With r²SCAN, we obtain for the (130) face of Ca$_2$BiO$_2$(AsO$_4$) (Cmc2$_1$) an energy of adsorption of H$_2$O using the density functional chosen for this attempt of -1.02 eV.